We ran PET-OMat-S+D3(BJ) (machine-learned potential) on InAlSc₆N₈ (Pm) and found that its transverse speed of sound in a polycrystal is 5.337 km/s and its elastic Debye temperature is 789.2 K.
When In2AlGaO6 (Pm) is calculated with DFT (r2SCAN), the transverse speed of sound in a polycrystal is 3.742 km/s and the elastic Debye temperature is 557.2 K.
We ran PET-OMAD-S (machine-learned potential) on Pd₄TeSe₇ (R3) and found that its transverse speed of sound in a polycrystal is 1.635 km/s and its elastic Debye temperature is 203.0 K.
We ran SevenNet-0 (machine-learned potential) on RuPt2RhNi2 (C2) and found that its transverse speed of sound in a polycrystal is 2.001 km/s and its elastic Debye temperature is 282.5 K.